First-principles data

When Sc on Si's site next to a vacancy of C in 4H-SiC in P63mc (on the hexagonal site of C and the quasi-cubic site of Si, net spin 0 μB at charge -1 and 1 μB at charge -2) is calculated with DFT-HSE06 (remark: the spin is unsure), the mass-weighted atomic displacement between the relaxed -1 and -2 charge states is 1.33 amu^½ Å and the max. atomic displacement, -1/-2 is 0.12 Å.

We ran DFT-r2SCAN on C on O's site next to Sn on Hf's site in monoclinic HfO2 in P21/c (on the O site with 3 Hf neighbours at a mean 2.08 Å, net spin 1 μB at charge +1 and 2 μB at charge 0) (remark: one charge is never the lowest (negative U); the spin is unsure) and found that its mass-weighted atomic displacement between the relaxed +1 and 0 charge states is 6.32 amu^½ Å and its max. atomic displacement, +1/0 is 0.85 Å.

When F on N's site next to Ge on Ga's site in wurtzite GaN in P63mc (net spin 0 μB at charge +3 and 1 μB at charge +2) is calculated with DFT-r2SCAN (remark: one charge is never the lowest (negative U); the pair isn't bound at some charges), the mass-weighted atomic displacement between the relaxed +3 and +2 charge states is 3.83 amu^½ Å and the max. atomic displacement, +3/+2 is 0.76 Å.

When the Si_i-Bi_Si associate in Si-I (overall spin moment 0 μB when the defect charge is +3, 1 μB when it is +2) is calculated with DFT-HSE06 (remark: one charge is never the lowest (negative U); the pair isn't bound at some charges), the mass-weighted atomic displacement between the relaxed +3 and +2 charge states is 2.76 amu^½ Å and the max. atomic displacement, +3/+2 is 0.44 Å.